We ran HSE06 on Sn on Hf's site next to a vacancy of O in monoclinic HfO2 (P21/c) (on the O site with 3 Hf neighbours at a mean 2.08 Å, net spin 0 μB at charge +2 and 1 μB at charge +1, in a metastable form at charge +1) (remark: one charge is never the lowest (negative U)) and found that its trap level Et − Ev (2+/+) is 3.42 eV and its trap depth Ec − Et (2+/+) is 2.30 eV.
We ran HSE06 on a lanthanum–oxygen divacancy (VLa–VO) in rhombohedral perovskite LaAlO3 (ground-state structure at each charge state q) (remark: one charge is only metastable; not checked against measurements) and found that its acceptor ionization energy (0/-) is 0.52 eV.
We ran r2SCAN with HSE06 band edges on a boron substitutional on magnesium (BMg) in rutile MgF2 (remark: the host's gap may be too narrow; this method missed its lab check) and found that its trap level Et − Ev (+/0) is 7.29 eV, its donor ionization energy (+/0) is 2.18 eV, its acceptor ionization energy (0/-) is 8.19 eV and its trap depth Ec − Et (0/-) is 1.28 eV.
When molybdenum at a substitutional site (MoC) in cubic diamond (C) (μ_tot(q = 0) = 2 μB, μ_tot(q = -1) = 1 μB) is calculated with DD-r2SCAN, the acceptor ionization energy (0/-) is 4.27 eV and the trap depth Ec − Et (0/-) is 1.32 eV.
We ran G₀W₀@r2SCAN + r2SCAN relaxation energies on Ru on Cd's site in zinc-blende CdS (F-43m) (remark: less sure for a partly filled d or f shell; not converged with the cell's size; not checked against measurements) and found that its trap level Et − Ev (2+/+) is 1.04 eV.
When a platinum substitutional on gallium (PtGa) in monoclinic Ga2O3 (ground-state structure at each charge state q) is calculated with DD-r2SCAN (remark: not checked against measurements), the trap level Et − Ev (+/0) is 4.16 eV, the pressure coefficient of the energy separation from the VBM up to the (+1/0) level is 21 meV/GPa and the pressure dependence of the (+1/0) level depth below EC, d(EC − ET)/dP is 24 meV/GPa.
We ran HSE06 on a vacancy of N in wurtzite GaN (P63mc) (net spin 0 μB at charge +3 and 1 μB at charge +2) (remark: one charge is never the lowest (negative U)) and found that its trap level Et − Ev (3+/2+) is 0.49 eV and its trap depth Ec − Et (3+/2+) is 2.72 eV.
When Al on Sn's site in free-standing monolayer 1T-SnSe2 is calculated with rev-vdW-DF2 (remark: such values missed their lab check), the trap level Et − Ev (2+/+) is -0.37 eV, the trap depth Ec − Et (2+/+) is 1.08 eV, the CTL (+2/+1) w.r.t. vacuum is -6.54 eV, the trap level Et − Ev (+/-) is 0.30 eV, the trap depth Ec − Et (+/-) is 0.41 eV and the CTL (+1/-1) w.r.t. vacuum is -5.87 eV.
We ran G₀W₀@r2SCAN + r2SCAN relaxation energies on interstitial arsenic (As_i) in 4H-SiC (remark: a lower state may be missing; the guest may have taken a host atom's site; the host's gap may be too narrow; not converged with the cell's size; not checked against measurements) and found that its trap level Et − Ev (2+/+) is 1.49 eV, its trap level Et − Ev (+/0) is 1.97 eV and its acceptor ionization energy (0/-) is 2.93 eV.
When interstitial Mn in monoclinic ZrO2 (P21/c) is calculated with DD-RSH-CAM (remark: a lower state may be missing; less sure for a partly filled d or f shell; this method missed its lab check), the trap level Et − Ev (3+/2+) is 3.42 eV, the trap depth Ec − Et (3+/2+) is 2.87 eV, the trap level Et − Ev (2+/+) is 4.32 eV, the trap depth Ec − Et (2+/+) is 1.97 eV, the trap level Et − Ev (+/0) is 5.31 eV and the donor ionization energy (+/0) is 0.98 eV.
We ran HSE06 on an arsenic substitutional on silicon (AsSi) in zircon-type ZrSiO4 (remark: the host's gap may be too narrow; this method missed its lab check) and found that its trap level Et − Ev (+/-) is 4.38 eV and its trap depth Ec − Et (+/-) is 2.07 eV.
When substitutional NH2 on the S site in a freestanding 2H-MoS2 monolayer is calculated with dielectric-dependent range-separated hybrid r2SCAN (remark: such values missed their lab check), the trap level Et − Ev (+/0) is 1.15 eV, the donor ionization energy (+/0) is 1.61 eV, the CTL (+1/0) w.r.t. vacuum is -5.51 eV, the acceptor ionization energy (0/-) is 2.49 eV, the trap depth Ec − Et (0/-) is 0.26 eV and the CTL (0/-1) w.r.t. vacuum is -4.17 eV.
We ran dielectric-dependent range-separated hybrid r2SCAN on O interstitial inside the layer of free-standing monolayer 2H-MoSe2 (remark: such values missed their lab check) and found that its trap level Et − Ev (+/0) is 0.14 eV, its donor ionization energy (+/0) is 2.30 eV and its CTL (+1/0) w.r.t. vacuum is -5.85 eV.
We ran rev-vdW-DF2 on isolated S adatom on an unsupported 1T-ZrS2 monolayer (remark: such values missed their lab check) and found that its trap level Et − Ev (2+/0) is -0.19 eV, its trap depth Ec − Et (2+/0) is 1.33 eV, its CTL (+2/0) w.r.t. vacuum is -6.79 eV, its trap level Et − Ev (0/2-) is 1.29 eV, its trap depth Ec − Et (0/2-) is -0.16 eV and its CTL (0/-2) w.r.t. vacuum is -5.30 eV.
We ran HSE06 on Ni on Si's site in Si2ON2 (Cmc21) (remark: less sure for a partly filled d or f shell; the host's gap may be too narrow; this method missed its lab check) and found that its trap level Et − Ev (+/0) is 0.45 eV, its donor ionization energy (+/0) is 6.15 eV, its acceptor ionization energy (0/-) is 1.10 eV, its trap depth Ec − Et (0/-) is 5.50 eV, its trap level Et − Ev (-/2-) is 3.38 eV and its trap depth Ec − Et (-/2-) is 3.22 eV.
We ran r2SCAN on oxygen interstitial (O_i) in low-density amorphous InGaZnO4, density 5.53 g/cc (at a site where it rests at charge 0 as a peroxide ion, with O bonded to Zn at 1.89 Å, In at 2.10 Å, and O bonded to Ga at 1.88 Å, Zn at 2.13 Å) (remark: a learned potential made the glass; not checked against measurements, and a related check on crystals missed; one site in one model; includes a lasting rearrangement of the glass) and found that its trap level Et − Ev (0/2-) is 0.53 eV.
When C on Si's site next to interstitial H in beta-Si3N4 (P63/m) (net spin 1 μB at charge -2 and 0 μB at charge -3, in a metastable form at charge -2) is calculated with DD-r2SCAN (remark: one charge is never the lowest (negative U)), the trap level Et − Ev (2-/3-) is 4.56 eV and the trap depth Ec − Et (2-/3-) is 2.39 eV.
When interstitial aluminum (Al_i) in tetragonal BaTiO3 (P4mm) is calculated with HSE06 + a hydrogenic model with r2SCAN's band mass (remark: the perfect host is probably unstable at 0 K; a lower state may be missing; the host's gap is unsure; this method missed its lab check), the trap level Et − Ev (3+/2+) is 3.37 eV, the trap depth Ec − Et (3+/2+) is 0.00 eV, the trap level Et − Ev (2+/+) is 3.37 eV, the trap depth Ec − Et (2+/+) is 0.00 eV, the trap level Et − Ev (+/0) is 3.37 eV and the donor ionization energy (+/0) is 0.00 eV.
We ran HSE06 on an antimony substitutional on aluminum (SbAl) in sapphire (Al2O3) (μ_tot(q = 0) = 0 μB, μ_tot(q = -1) = 1 μB) and found that its acceptor ionization energy (0/-) is 6.80 eV and its trap depth Ec − Et (0/-) is 1.31 eV.
We ran rev-vdW-DF2 on substitutional defect H_S in an unsupported 1T-SnS2 sheet one monolayer thick (remark: such values missed their lab check) and found that its trap level Et − Ev (+/0) is 1.09 eV, its donor ionization energy (+/0) is 0.39 eV, its CTL (+1/0) w.r.t. vacuum is -5.85 eV, its acceptor ionization energy (0/-) is 1.58 eV, its trap depth Ec − Et (0/-) is -0.10 eV and its CTL (0/-1) w.r.t. vacuum is -5.36 eV.
We ran dielectric-dependent range-separated hybrid r2SCAN on W on Te's site in free-standing monolayer 2H-WTe2 (remark: such values missed their lab check) and found that its trap level Et − Ev (+/0) is 0.71 eV, its donor ionization energy (+/0) is 1.19 eV, its CTL (+1/0) w.r.t. vacuum is -4.49 eV, its acceptor ionization energy (0/-) is 1.18 eV, its trap depth Ec − Et (0/-) is 0.72 eV and its CTL (0/-1) w.r.t. vacuum is -4.02 eV.
When a defect pair of carbon at a substitutional site and interstitial nitrogen (C_Si–N_i) in c-Si (ground-state structure at each charge state q) is calculated with DD-r2SCAN, the acceptor ionization energy (0/-) is 0.91 eV, the pressure coefficient of the energy separation from the VBM up to the (0/-1) level is 34 meV/GPa and the pressure dependence of the (0/-1) level depth below EC, d(EC − ET)/dP is -51 meV/GPa.
When a silicon substitutional on oxygen (SiO) in cubic Y2O3 is calculated with G₀W₀@r2SCAN + r2SCAN relaxation energies (remark: an unsure finite-size correction; the host's gap may be too narrow; the carriers probably lie mostly on the host's atoms; not converged with the cell's size; not checked against measurements), the trap level Et − Ev (4+/3+) is 3.58 eV.
When Cl on O's site next to interstitial H in Cu2O (Pn-3m) (in its lowest form at each charge) is calculated with r2SCAN (remark: not checked against measurements), the acceptor ionization energy (0/-) is 0.69 eV, the pressure coefficient of the energy separation from the VBM up to the (0/-1) level is -60 meV/GPa and the pressure dependence of the (0/-1) level depth below EC, d(EC − ET)/dP is 78 meV/GPa.
When interstitial aluminum (Al_i) in zinc-blende GeSi (F-43m) is calculated with DD-RSH-CAM + a hydrogenic model with r2SCAN's band mass (remark: a lower state may be missing; this method missed its lab check), the trap level Et − Ev (+/0) is 0.99 eV and the donor ionization energy (+/0) is 0.02 eV.
We ran HSE06 on interstitial iron (Fe_i) in zinc-blende GaAs (remark: a lower state may be missing; spin-orbit coupling matters here, and is left out; less sure for a partly filled d or f shell; a charge may not be stable; this method missed its lab check) and found that its trap level Et − Ev (2+/+) is 0.17 eV and its trap depth Ec − Et (2+/+) is 1.19 eV.
When substrate-free 1L 2H-MoTe2 with one Al adatom is calculated with dielectric-dependent range-separated hybrid r2SCAN (remark: such values missed their lab check), the trap level Et − Ev (+/0) is 1.18 eV, the donor ionization energy (+/0) is 0.73 eV and the CTL (+1/0) w.r.t. vacuum is -4.22 eV.
We ran r2SCAN with HSE06 band edges on interstitial molybdenum (Mo_i) in anatase TiO2 (I41/amd) (remark: a lower state may be missing; less sure for a partly filled d or f shell; an unsure finite-size correction; the host's gap is unsure) and found that its trap level Et − Ev (6+/5+) is 1.95 eV, its trap depth Ec − Et (6+/5+) is 1.68 eV, its trap level Et − Ev (5+/4+) is 2.43 eV, its trap depth Ec − Et (5+/4+) is 1.20 eV, its trap level Et − Ev (4+/3+) is 2.73 eV and its trap depth Ec − Et (4+/3+) is 0.91 eV.
When Nb on Hf's site beside a vacancy of S in free-standing monolayer 1T-HfS2 is calculated with dielectric-dependent range-separated hybrid r2SCAN (remark: such values missed their lab check), the trap level Et − Ev (2+/+) is 1.50 eV, the trap depth Ec − Et (2+/+) is 1.56 eV, the CTL (+2/+1) w.r.t. vacuum is -6.00 eV, the trap level Et − Ev (+/0) is 1.99 eV, the donor ionization energy (+/0) is 1.06 eV and the CTL (+1/0) w.r.t. vacuum is -5.50 eV.
When As on B's site in BN (F-43m) is calculated with G₀W₀@r2SCAN + r2SCAN relaxation energies (remark: the host's gap may be too narrow; not converged with the cell's size; not checked against measurements), the trap level Et − Ev (+/0) is 4.80 eV.
We ran rev-vdW-DF2 on free-standing 2H-WS2 monolayer with Bi at the W site (remark: such values missed their lab check) and found that its trap level Et − Ev (+/0) is -0.04 eV, its donor ionization energy (+/0) is 1.91 eV, its CTL (+1/0) w.r.t. vacuum is -5.97 eV, its acceptor ionization energy (0/-) is 0.87 eV, its trap depth Ec − Et (0/-) is 1.00 eV and its CTL (0/-1) w.r.t. vacuum is -5.06 eV.
When free-standing 2H-WSe2 monolayer with Co at the Se site is calculated with HSE06 (remark: such values missed their lab check), the trap level Et − Ev (+/0) is 0.55 eV, the donor ionization energy (+/0) is 1.53 eV, the CTL (+1/0) w.r.t. vacuum is -4.92 eV, the acceptor ionization energy (0/-) is 1.73 eV, the trap depth Ec − Et (0/-) is 0.35 eV and the CTL (0/-1) w.r.t. vacuum is -3.75 eV.